First-principles data

TaNbCo₃Al₃ [#99]
functional: DFT-HSE06
density of states within about 0.4 eV of the Fermi energy: 0.403 states/eV per atom
spin polarization P close to the Fermi level: -1.90 %
largest local spin magnetic moment μ_spin: 2.047 μB

NbMo5PtAg [Pmm2]
functional: HSE12
density of states within about 0.4 eV of the Fermi energy: 0.711 states/eV per atom

Y5Ni2As [Fmmm], neutral As interstitial, 32-atom cell
functional: DFT-r2SCAN
density of states within about 0.4 eV of the Fermi energy: 0.794 states/eV per atom

Ta₂NbN₃ [#194], antimony-for-tantalum substitution, on 1 of 16 sublattice sites
functional: DFT-r2SCAN
density of states within about 0.4 eV of the Fermi energy: 0.271 states/eV per atom

Zr₂RuZn [#123], iridium-for-ruthenium substitution, on 1 of 8 sublattice sites
functional: DFT-r2SCAN
density of states within about 0.4 eV of the Fermi energy: 0.533 states/eV per atom

Pd₂₅Ge₉ [#147], antimony-for-germanium substitution (8-fold site), on 1 of 9 sublattice sites
functional: DFT-PBEsol
density of states within about 0.4 eV of the Fermi energy: 0.421 states/eV per atom

Zr₃PtNi₂Zn₃ [#157], neutral antisite zinc on the nickel sublattice, 27 atoms per supercell
functional: DFT-PBEsol
density of states within about 0.4 eV of the Fermi energy: 0.701 states/eV per atom

Ti2WMoSe8 [Imm2], As substituting for Se (site 3 of 4), 1 in 16
functional: HSE06+D3(BJ)
density of states within about 0.4 eV of the Fermi energy: 0.162 states/eV per atom

PdAuIn4 [P4/mmm], neutral B interstitial, 24-atom cell
functional: r2SCAN+D3(BJ)-ATM
density of states within about 0.4 eV of the Fermi energy: 0.304 states/eV per atom

Mg3Y3CuZnGa [P3], neutral Mg vacancy, 27-atom cell
functional: DFT-PBEsol
density of states within about 0.4 eV of the Fermi energy: 0.809 states/eV per atom

NiAgCu₂ [#139]
functional: DFT-r2SCAN
density of states within about 0.4 eV of the Fermi energy: 0.594 states/eV per atom

HfTa₂Co₄Ge₂Si₂ [#71]
functional: DFT-HSE06
density of states within about 0.4 eV of the Fermi energy: 0.304 states/eV per atom

LaRhP [I41md], Ba substituting for La, 1 in 10
functional: HISS
density of states within about 0.4 eV of the Fermi energy: 0.383 states/eV per atom

Ni₃In [#194], arsenic-for-indium substitution, on 1 of 6 sublattice sites
functional: DFT-HSE06
remark: doubtful: the average over energy may be far from the value at the Fermi level itself, and can even change the other way
density of states within about 0.4 eV of the Fermi energy: 0.334 states/eV per atom

Au₁₂Ge [#204], copper-for-gold substitution, 4.17% Cu substitution
functional: r2SCAN-L
remark: doubtful
density of states within about 0.4 eV of the Fermi energy: 0.355 states/eV per atom

ScIn [P4/mmm], Hf substituting for Sc, 1 in 16
functional: DFT-r2SCAN
density of states within about 0.4 eV of the Fermi energy: 0.800 states/eV per atom

VMo [#227], neutral missing molybdenum atom, 32 atoms per supercell
functional: DFT-PBEsol
density of states within about 0.4 eV of the Fermi energy: 0.977 states/eV per atom

InAlPSb [#156], neutral aluminum interstitial, 36 atoms per supercell
functional: DFT-r2SCAN
density of states within about 0.4 eV of the Fermi energy: 0.208 states/eV per atom

La2CoAl8 [P4/mmm], neutral Al vacancy (site 3 of 3), 33-atom cell
functional: r2SCAN+rVV10+SOC
density of states within about 0.4 eV of the Fermi energy: 0.386 states/eV per atom

MgYRh2SnSi [C2/m]
functional: BEEF-vdW
density of states within about 0.4 eV of the Fermi energy: 0.482 states/eV per atom

Mg₄NiZn [#69], gold-for-zinc substitution, on 1 of 4 sublattice sites
functional: optB88-vdW
density of states within about 0.4 eV of the Fermi energy: 0.413 states/eV per atom

Sc3Pd2Al4 [P-6]
functional: MS-PBEl
density of states within about 0.4 eV of the Fermi energy: 0.410 states/eV per atom

SrAg₃Al₂ [#191], lanthanum-for-strontium substitution, 16.7% La substitution
functional: DFT-PBEsol
density of states within about 0.4 eV of the Fermi energy: 0.469 states/eV per atom

Ta₄MoVC₆ [#12]
functional: DFT-r2SCAN
density of states within about 0.4 eV of the Fermi energy: 0.416 states/eV per atom